Simulation summary

PBEsol on HSE06 geometries run on α-quartz SiO2 (space group P3221), Mg on Si's site, charge -1, spin 1/2, about C1 symmetry, nucleus: Si with 4 O at 1.60 to 1.62 Å, 3.5 Å from the atom with the most spin (remark: HSE06, which gave the structure, may spread the hole too far; the isotropic part lacks core polarization) finished: isotropic hyperfine interaction with the ²⁹Si nucleus = 1.72 MHz, silicon-29 dipolar hyperfine coupling constant (A∥ − A_iso)/2 = -0.33 MHz